Computed values

With r2SCAN, we obtain for Pt₃LaGe₂ (space group P6₃/mmc) an intensity reflection coefficient at 450 nm of 43 %, an intensity reflection coefficient at 550 nm of 49 %, an intensity reflection coefficient at 633 nm of 53 % and an intensity reflection coefficient at 650 nm of 54 %. With r2SCAN, we obtain for Ag₃MgBa₂ (space group Fmmm) an intensity reflection coefficient at 450 nm of 60 %, an intensity reflection coefficient at 550 nm of 67 %, an intensity reflection coefficient at 633 nm of 64 % and an intensity reflection coefficient at 650 nm of 65 %. With r2SCAN, we obtain for ordered Sr₀.₅Ca₀.₅Sn₃ (space group R3̄m) an intensity reflection coefficient at 450 nm of 70 %, an intensity reflection coefficient at 550 nm of 71 %, an intensity reflection coefficient at 633 nm of 72 % and an intensity reflection coefficient at 650 nm of 72 %. Calculations on CaRuIrP2 (space group I-4m2) with r2SCAN yield an intensity reflection coefficient at 450 nm of 42 %, an intensity reflection coefficient at 550 nm of 48 %, an intensity reflection coefficient at 633 nm of 52 % and an intensity reflection coefficient at 650 nm of 53 %. With r2SCAN, we obtain for Al₃Ru₂Mg (space group P4/mmm) an intensity reflection coefficient at 450 nm of 45 %, an intensity reflection coefficient at 550 nm of 48 %, an intensity reflection coefficient at 633 nm of 47 % and an intensity reflection coefficient at 650 nm of 47 %. Calculations on Cu3Au (space group Pmmn) with r2SCAN yield an intensity reflection coefficient at 450 nm of 59 %, an intensity reflection coefficient at 550 nm of 67 %, an intensity reflection coefficient at 633 nm of 68 % and an intensity reflection coefficient at 650 nm of 68 %. Calculations on La2AlSn (space group Amm2) with r2SCAN yield an intensity reflection coefficient at 450 nm of 48 %, an intensity reflection coefficient at 550 nm of 48 %, an intensity reflection coefficient at 633 nm of 45 % and an intensity reflection coefficient at 650 nm of 45 %. With r2SCAN, we obtain for Ba4Ir3O10 (space group P21/c) an intensity reflection coefficient at 450 nm of 18 %, an intensity reflection coefficient at 550 nm of 14 %, an intensity reflection coefficient at 633 nm of 9 % and an intensity reflection coefficient at 650 nm of 8 %.